hydroxylated (-111) surface of monoclinic ZrO2 with 4.5 bridging OH groups per nm², surface Zr atom (bonded to 6 O, and to Cl of the adsorbate; 1.6 Å below the adsorbate-free surface's top heavy atom) beside the adsorbed product of the step O-HfCl3* + H2O → O-HfCl2(OH)* + HCl (earlier: HfCl4 binds at O-H and loses Cl as HCl), at a coverage of 0.75/nm² | PBEsol ΔSCF on r2SCAN+rVV10 geometries (remark: its lab check passed, but had no case like this; its calibration, in a metal, may not carry over; the product may have lower forms; less sure for a transition metal in a compound) | core-level Zr 3d5/2 binding energy (from the vacuum level of the adsorbate-free surface, calibrated to one measured line): 185.63 eV